Calculated properties

## CrV2S4 [C2/m]
r2SCAN meta-GGA results
volume dependence of the magnetic moment, ∂ln m/∂ln V: 0.68
hydrostatic bulk modulus: 83.0 GPa

## HfFe3B2 [P6/mmm]
r2SCAN meta-GGA results
volume dependence of the magnetic moment, ∂ln m/∂ln V: 1.38
hydrostatic bulk modulus: 237 GPa

## Pd6AgAu [P4/mmm]
r2SCAN meta-GGA results
volume dependence of the magnetic moment, ∂ln m/∂ln V: 11.6
hydrostatic bulk modulus: 166 GPa

## Y2ScZn2 [P4/mbm]
r2SCAN meta-GGA results
volume dependence of the magnetic moment, ∂ln m/∂ln V: 1.05
hydrostatic bulk modulus: 63.1 GPa